Simulation summary

r2SCAN meta-GGA gives monoclinic HfNa$_5$As$_3$ (P2$_1$/c) a m*$_h$,b of 0.91 m_0, a hole effective mass at 5° from the normal to the bc plane of 2.0 m_0 and an effective mass of holes at 5° to the c-axis of 2.3 m_0. r2SCAN meta-GGA predicts that rhombohedral W$_2$ZnLa$_2$Ba$_2$O$_{12}$ (R$\bar{3}$) has a mean net atomic charge of Ba from Bader analysis of 1.63 e, a mean net atomic charge of La from Bader analysis of 2.19 e, a mean net atomic charge of Zn from Bader analysis of 1.39 e, a mean net atomic charge of W from Bader analysis of 3.08 e and a mean net atomic charge of O from Bader analysis of -1.27 e.